Task: estimate the DFT-r2SCAN result for SiGeO₄ (space group P1) (at p = 2 GPa).
Answer: lowest optical-branch frequency at the BZ center (negative for an imaginary mode) 72.61 cm^-1

Task: estimate the DFT-PBEsol result for NiPtAl₂ (space group P4/mmm).
Answer: lowest optical-branch frequency at the BZ center (negative for an imaginary mode) 108.3 cm^-1